orthorhombic Cu2CdGeSe2Te2 (Fmm2), Bi incorporated on the Te sublattice, substituted fraction x = 1/8 by DFT-HSE06 (remark: doubtful: a missing or small moment may come from starting with too little spin, or none) -> energy of substitution 1.58 eV
monoclinic Sn3PtS4Se4 (Pm), Bi incorporated on the Sn sublattice (next to 3 S and 3 Se), substituted fraction x = 1/6 by HSE06+D3(BJ) -> energy of substitution 1.74 eV
Cr3Si-type Mo3Al, Nb incorporated on the Al sublattice, substituted fraction x = 1/8 by LAK (remark: doubtful: it includes the strain energy of another functional's geometry) -> energy of substitution 1.70 eV
honeycomb Li2IrO3, Rh incorporated on the Ir sublattice, substituted fraction x = 1/6 by r2SCAN+D3(BJ)-ATM -> energy of substitution -0.22 eV
Al6C3N2 (R-3m), Br substituting for C (4-fold site), 1 in 9 by DFT-HSE06 -> energy of substitution 3.37 eV
Cd2Ge2P3As (C2), C substituting for As, 1 in 4 by PBEsol+D3(BJ) (remark: doubtful: it includes the strain energy of another functional's geometry) -> energy of substitution 2.69 eV
trigonal HfZrTaSe6 (P3m1), Bi incorporated on the Ta sublattice, substituted fraction x = 1/4 by HSE06+D3(BJ) (remark: doubtful: it includes the strain energy of another functional's geometry) -> energy of substitution 1.57 eV
In3AlO6 (P-6m2), N substituting for O (next to 4 In), 1 in 18 by DFT-HSE06 (remark: doubtful: it includes the strain energy of another functional's geometry) -> energy of substitution 5.30 eV